ordered Cd0.75Zn0.25O (Pm, #6) by DFT (r2SCAN) → average volume per atom 15 Å³ per atom
chalcopyrite CuInS2 (I-42d, #122), -3% biaxial strain in the (100) plane, other dimensions held by DFT (PBEsol) → lowest optical phonon frequency at Γ (imaginary shown as negative) 61.34 cm^-1
AgO2Sr (P4/mmm, #123), -0.8% uniaxial strain along [001] by DFT (PBEsol) → lowest optical phonon frequency at Γ (imaginary shown as negative) 91.81 cm^-1
Cu3InMg2 (Cmmm, #65) by DFT (PBEsol) → average volume per atom 15 Å³ per atom
Cu2S3Si (Cmc21, #36), +2% uniaxial strain along [100] by DFT (PBEsol) → static k value 11
ScRhCuSi (F-43m) by DFT (PBEsol) → density of states N(E) averaged over approximately E_F ± 0.2 eV 0.523 states/eV per atom, mean magnitude of the group velocity on the Fermi surface 4.356 10⁵ m/s, polarization-averaged intraband plasma energy 4.417 eV, ρ_0λ averaged over transport directions 11.56 10⁻¹⁶ Ω m²
GaGeMn (P4/nmm, #129), -2.4% uniaxial strain along [100] by DFT (PBEsol) → density of states N(E) averaged over approximately E_F ± 0.2 eV 0.569 states/eV per atom, spin polarisation near the Fermi level -50.39 %, max. atomic spin moment m_s 1.770 μB, uniaxial stress (tension positive) -2.237 GPa; vs experiment: unstrained GaGeMn (Cu2Sb type, P4/nmm): ordered moment 1.66 μB (for Mn, M(I) site)
MoFe2AlN (P4/mmm) by DFT (r2SCAN) → total magnetic moment per atom 0.8 μ_B/atom